Simulation summary

With DFT-PBEsol, we obtain for Si substituting for P in Al4PAsSb2 (Amm2) (1 in 4) a substitution energy of 1.81 eV.